{"compound": "tetragonal In3AgP2Te2", "space_group": "P-4m2, #115", "method": "r2SCAN+rVV10", "shear modulus [GPa]": 20.0, "Young's modulus [GPa]": 53.6, "Poisson ratio": 0.34, "density [g/cm³]": 5.47, "hydrostatic bulk modulus [GPa]": 56.0, "universal anisotropy index": 0.52}